With DFT-r2SCAN, we obtain for Tl₂BaSn₂Te₄ in C2/m a hole mass (harmonic mean over directions) of 0.208 m_e.
With DFT-r2SCAN, we obtain for Ag₄Ta₂AsPO₁₂ in P1 a hole mass (harmonic mean over directions) of 2.750 m_e, a highest zone-centre vibration of the computed cell of 1059 cm⁻¹ and an energy of mixing from Ag2TaAsO6 and Ag2TaPO6 in the P-1 structure of 2.912 meV/atom.